Simulation summary

Q: What does r²SCAN on HSE06 geometries give for B substituting for Hf (BHf) in monoclinic hafnium dioxide (charge +1, spin 1, about C1 symmetry, nucleus: Hf with 7 O at 2.03 to 2.25 Å, 6.3 Å from the atom with the most spin) (remark: a lower, rearranged state exists)?
A: The net spin on the atom (in its Voronoi cell) is 0.008 electrons.

Q: What does PBEsol on HSE06 geometries give for the Ta interstitial (Ta_i) in silicon (charge 0, spin 1/2, about C3v symmetry, nucleus: Ta with 10 Si at 2.45 to 2.81 Å, part of the defect and with the most spin) (remark: sensitive to the k-mesh)?
A: The net spin on the atom (in its Voronoi cell) is 0.187 electrons.

Q: What does r²SCAN on HSE06 geometries give for P substituting for N (PN) in beta-silicon nitride [P6_3/m, #176] (charge +1, spin 1/2, on the N site with 3 Si at a mean 1.73 Å, about C3h symmetry, nucleus: P with 3 Si at 2.12 to 2.13 Å, part of the defect and with the most spin) (remark: this charge is never the stable one)?
A: The net spin on the atom (in its Voronoi cell) is 0.629 electrons.

Q: What does PBEsol on HSE06 geometries give for F on C's site next to a vacancy of Si in 4H-SiC [P63mc] (4H polytype, charge +1, spin 1, on the hexagonal site of Si and the quasi-cubic site of C, about Cs symmetry, nucleus: F with 2 Si at 1.88 Å, part of the defect, 3.27 Å from the atom with the most spin)?
A: The net spin on the atom (in its Voronoi cell) is 0.007 electrons.

Q: What does r²SCAN on HSE06 geometries give for N on O's site in alpha-quartz SiO2 [P3221] (charge 0, spin 1/2, about C1 symmetry, nucleus: Si with 3 O at 1.61 to 1.62 Å and 1 N at 1.70 Å, 1.7 Å from the atom with the most spin, mean of 2 alike)?
A: The net spin on the atom (in its Voronoi cell) is 0.005 electrons.